First-principles data

Q: What does PBEsol on HSE06 geometries give for Ir on Si's site in alpha-quartz SiO2 [P3221] (charge 0, spin 3/2, about C1 symmetry, nucleus: Ir with 4 O at 1.84 to 1.86 Å, part of the defect and with the most spin) (remark: transition-metal guests' couplings missed their lab check; much of the isotropic part may be the PAW potential's error; the PAW potential made test molecules' isotropic parts too large; the orbital term is left out, and may be large; the isotropic part lacks core polarization)?
A: The isotropic ¹⁹³Ir hyperfine coupling a is -55.3 MHz.

Task: estimate the PBEsol on HSE06 geometries result for a vacant C site complexed with Ge incorporated on the Si sublattice in 4H-silicon carbide [P6_3mc] (4H polytype, charge -1, spin 1/2, on the hexagonal site of C and the hexagonal site of Si, about C1 symmetry, nucleus: Si with 3 C at 1.91 to 2.02 Å and 1 Si at 2.56 Å, 2.96 Å from the atom with the most spin) (remark: the isotropic part lacks core polarization).
Answer: isotropic HFCC of ²⁹Si 2.80 MHz and b(²⁹Si) (A∥ = a + 2b) -1.89 MHz

Q: What does B3LYP-D4/C-PCM with no outer waters give for [VF3(H2O)3]− in water (octahedral, S = 3/2)?
A: The highest vibrational wavenumber in the harmonic approximation is 3826 cm^-1.

Task: estimate the HSE06 + one-dimensional multiphonon theory result for Zn on In's site in InGaZnO4 [P2/m] (with its cations ordered, on the In site with 6 O neighbours at a mean 2.19 Å, net spin 2 μB at charge +1 and 1 μB at charge 0) (remark: other routes probably dominate; such values missed their lab check badly, and real capture can be far faster).
Answer: direct multiphonon-emission cross section for valence-band hole capture at room temperature, q = 0 5.7e-18 cm², direct multiphonon-emission cross section for valence-band hole capture at 150 K, q = 0 2.6e-18 cm², direct multiphonon-emission cross section for valence-band hole capture at 450 K, q = 0 8.3e-18 cm², Cp (300 K, direct multiphonon capture, defect charge q = 0 before capture) 4.6e-11 cm³/s and local Arrhenius activation energy of the cross-section for capturing a hole at charge 0, near 300 K 0.03 eV

Task: estimate the PBE0-D3(BJ)//ωB97X-D3(BJ) result for the gas-phase dissociative electron attachment e⁻ + SnH3(SiMe3) → SnH3⁻ + SiMe3 (remark: not checked against measurements).
Answer: thermochemical threshold Eth(0 K) 1.05 eV

Task: estimate the optB88-vdW//rev-vdW-DF2 result for RuCp2 adsorbed on Ru(0001) precovered with 7.5 NH per nm² (1.59 nm² of surface per periodic cell) (remark: the same calculation in rev-vdW-DF2 missed its lab check on clean surfaces).
Answer: E_ads (negative if bound) -0.98 eV

Task: estimate the r2SCAN+rVV10 result for tetragonal (P42/nmc) HfO2 with Si on 6.25% of the cation sites, with the dopants filling adjacent cation planes in turn, normal to the polar phase's b axis (stress-free, Hf30Si2O64 cell).
Answer: unit-cell volume per cation site 32.57 Å³

Task: estimate the r2SCAN+rVV10 result for rutile-type TiO2 with 1 Mg and 1 W substituted on the Ti sublattice per 8-formula-unit cell (lowest-energy configuration found, relaxed to zero stress, space group P1, parent rutile axes with a ≤ b) (remark: this method missed its lab check; the cell is polar, so this may be a frozen ferroelectric's response; undoped rutile TiO2 comes out much too soft).
Answer: soft-mode frequency (E ∥ a) 93 cm^-1, soft-mode frequency along the b axis 58 cm^-1, frequency of the soft mode polarized along c 119 cm^-1, relative contribution of the soft mode to the lattice dielectric constant along a 0.11, proportion of the ionic dielectric response along b arising from the soft phonon 0.11 and proportion of the ionic dielectric response along c arising from the soft phonon 0.26

Q: What does HSE06 give for ZrO2 in the polar orthorhombic Pca2_1 structure with La replacing 6.25% and Ga replacing 6.25% of the cations, charge-balanced by vacancies on 3.12% of the O sites (unstressed, disorder represented by a single Zr28La2Ga2O62 quasirandom cell) (remark: the polar phase is strongly distorted; linear only in small fields)?
A: The mean static dielectric constant at fixed strain is 31.4, the static dielectric tensor component ε11 at fixed strain, with 1 along the long axis a is 21.1, the ε22(0), electronic plus ionic, at fixed strain is 29.4 and the εcc(0) at fixed strain, c being the polar axis is 43.6.

Task: estimate the RPBE on PBEsol geometries result for interstitial B at the 1/2⟨110⟩ 60° dislocation in rhodium metal [Fm-3m] (Burgers vector b = 1/2⟨110⟩, ξ = ⟨110⟩, glide on (111), linear defect density of 1 per 8.0 Å) (remark: the same calculation in r2SCAN missed its lab check in other metals).
Answer: Eb to the dislocation, positive if attractive 0.67 eV

Q: What does HSE06 give for interstitial O2 in an amorphous In–Ga–Zn oxide with atomic ratio In:Ga:Zn = 5:1:3 (void-adjacent site whose q = 0 configuration is triplet O2 with neither O metal-bound) (remark: a learned potential made the glass; not checked against measurements, and a related check on crystals missed; one site in one model)?
A: The (0/-2) thermodynamic transition level below the conduction band edge is -0.09 eV, the (0/-1) thermodynamic transition level below the conduction band edge is 0.11 eV and the (-1/-2) thermodynamic transition level below the conduction band edge is -0.29 eV.

Task: estimate the r2SCAN+SOC + Boltzmann transport with a constant mean free path result for CrB-type yttrium monosilicide [Cmcm] (r2SCAN-optimized geometry with lattice parameters c < a < b) (remark: not checked against measurements).
Answer: transverse Lorentz-force magnetoresistance Δρ/ρ (mean over three axes, B × MFP = 100 T nm) 0.78 %, transverse Lorentz-force magnetoresistance Δρ/ρ (mean over three axes, B × MFP = 1000 T nm) 29 %, longitudinal orbital magnetoresistance Δρ/ρ at Bℓ = 100 T nm, averaged over three axes 0.36 % and longitudinal orbital magnetoresistance Δρ/ρ at Bℓ = 1000 T nm, averaged over three axes 17 %